Simulation summary

Compound  Space group  System  Functional  Remark  Result  experimental value
IrRh  R-3m  -  PET-OMAD-S (machine-learned potential)  -  elastic constant C44 206.2 GPa; Poisson's ratio (Hill average) 0.231; longitudinal speed of sound in a polycrystal 5.944 km/s; transverse speed of sound in a polycrystal 3.516 km/s; elastic Debye temperature 483.8 K  -
wurtzite AlAs  P63mc  at 4 GPa  MS2  -  calculated smallest direct gap 2.452 eV  AlAs (zincblende, F-43m) at ambient pressure: smallest direct gap 2.95 eV (300 K)
TiPdNiGa  F-43m  -  HSE12s  -  density of states within about 0.2 eV of the Fermi level 0.600 states/eV per atom; mean Fermi velocity 4.092 10⁵ m/s  -
ZnMoTiHf  P4mm, No. 99  -  vdW-DF3-opt2  -  density of states within about 0.2 eV of the Fermi level 0.901 states/eV per atom; mean Fermi velocity 3.410 10⁵ m/s  -
Y2C electride  R-3m  +4.5% shear strain between [11-20] and [1-100]  DFT (LDA)  -  calculated band gap 0.00 eV  unstrained Y2C (R-3m): band gap 0 eV (metallic, no gap)
AlAgSe2  P3m1, No. 156  ε_[1-100] = +0.5%, uniaxial  MACE-MPA-0 (machine-learned potential)  -  energy relative to the unstrained cell 0.075 meV/atom; uniaxial stress, positive in tension 0.227 GPa  -
Sr2IrPtGe6  Amm2  -  DFT-HSE06  -  calculated band gap 0.00 eV  -
Hf2NbIn  P4/mmm  -  DFT-r2SCAN  -  density of states within about 0.2 eV of the Fermi level 0.884 states/eV per atom; Drude plasma energy (mean over directions) 4.569 eV; Drude plasma energy (in the basal plane) 5.109 eV; resistivity times mean free path, ρλ (mean over directions) 11.08 10⁻¹⁶ Ω m²; resistivity times mean free path, ρλ (in the basal plane) 9.007 10⁻¹⁶ Ω m²  -
BaRaPd2O6  P3m1  -  DFT-PBEsol  -  volume 15.2 Å³ per atom  -
HfK2Cl2Br4  C2/m, No. 12  -  DD-r2SCANH  -  calculated smallest direct gap 6.012 eV  -
Sc4Si3  I-43d, No. 220  -  DFT-r2SCAN  -  density 3.194 g/cm³; mean distance to the nearest neighbour 2.712 Å; lattice constant a 8.189 Å; mean distance from Si to its 4 nearest neighbours 2.712 Å  -
H3BOF4  P-1  at 6 GPa  HSE06+D3(BJ)  -  lowest optical phonon at the zone centre (negative if imaginary) 102.9 cm⁻¹  -
RbCs3As4H4  P1, No. 1  at a pressure of 1 GPa  DD-RSH-CAM+SOC  -  calculated smallest direct gap 1.940 eV  -
HgSnTeSe  Cm, No. 8  -  mTASK  -  hole mass (harmonic mean over directions) 0.637 m_e  -
HgZn3Ti4  I4/mmm, No. 139  -  DFT-PBEsol  -  net magnetic moment 0.15 μB per atom  -
Hg2Zn2Se3Te  P3m1, No. 156  -  DFT-HSE06  -  calculated band gap 0.59 eV  -
Sn2PbSrO6  Imm2, No. 44  -  DFT-r2SCAN  -  calculated smallest direct gap 2.926 eV  -
AgSbSn  Pmc21  -  PET-OMat-S (machine-learned potential)  -  elastic Debye temperature 114.2 K  -
Al2Ga2InAs5  Imm2, No. 44  -  DFT-PBEsol  -  bulk modulus 67 GPa  -
Pd3CdMgSi  R3m, No. 160  -  DFT-r2SCAN  -  density of states within about 0.4 eV of the Fermi level 0.258 states/eV per atom; highest zone-centre vibration of the computed cell 420.4 cm⁻¹  -
Pd2Au2Zn  I4/mmm  -  DFT-PBEsol  -  formation energy -0.31 eV per atom  -
Sr2IrCuN2  Pmmm  -  MACE-MPA-0 (machine-learned potential)  without LO-TO splitting  highest zone-center phonon frequency 594 cm⁻¹  -
Ba2Zn2GeSn  P-6m2  -  DFT-PBEsol  -  volume 28.6 Å³ per atom  -
CoAuLi2O4  Pm, No. 6  -  mBEEF  -  largest spin moment on one atom 1.599 μB  -
ScIn2AlN4  R-3m  at 4 GPa  DFT-HSE06  -  calculated band gap 2.99 eV  -
CaY2Ru  P4/mmm  -  DFT-r2SCAN  -  lattice constant a 3.450 Å; lattice constant c 9.594 Å; density 4.638 g/cm³; mean distance to the nearest neighbour 3.062 Å  -
GaIn4P3Sb2  R3m, No. 160  -  DFT-r2SCAN  without LO-TO splitting  highest zone-center phonon frequency 321 cm⁻¹  -
TaGa2Al3  P-4m2  on the lattice of HfGa2Al3  HISS  without LO-TO splitting  highest zone-center phonon frequency 331 cm⁻¹  -
Sr3GeO  Pm-3m, No. 221  fixed Ca3GeO cell  SOGGA  -  density of states within about 0.2 eV of the Fermi level 0.042 states/eV per atom  -
In5P3AsSb  Cm  -  SCAN+rVV10  doubtful: it includes the strain energy of another functional's geometry  formation energy -0.25 eV per atom  -
In5As4Sb  R3m, No. 160  -  GAM  without LO-TO splitting  highest zone-center phonon frequency 196 cm⁻¹  -
CuSiAsS  R3m, No. 160  -  TASK  -  mean electron effective mass 0.27 electron masses  -